Calculated properties

compound	space group	system	functional	ionization potential [eV]
Sc₃Ga₂N₅	Immm, #71	(010) face, d_slab = 6.7 Å	HISS	4.85